DFT results

CoPtNi (P3m1) was studied in MACE-MPA-0 (machine-learned potential), where its average volume per atom equals 13.0 A^3/atom.

Within BLYP, monoclinic GeSiN₂O (Cc, #9) (-1% uniaxial strain along [010]) is found to have an average volume per atom of 13.4 A^3/atom.

hexagonal TaWSe₄ (P-6m2, #187) (+0.5% biaxial strain in the (0001) plane) was studied in PBE+D3(BJ), where its average volume per atom equals 20.6 A^3/atom.

tetragonal HgBa₂Ca₂Cu₃O₈ (P4/mmm, #123) was studied in DFT-PBEsol, where its average volume per atom equals 14.7 A^3/atom.